Q: What does WC give for CaYIrRh3 [R3m] (remark: doubtful: it includes the strain energy of another functional's geometry)?
A: The energy of mixing ΔE_mix (reference states: CaYIr4 and CaYRh4, both in space group F-43m) is -5.772 meV atom⁻¹.